rev-vdW-DF2 run on adsorbed BC on Mo(110) finished: d(B_ads–Mo_surf), shortest = 2.15 angstrom, d(C_ads–Mo_surf), shortest = 2.03 angstrom, boron–carbon bond length in the adsorbate = 1.47 angstrom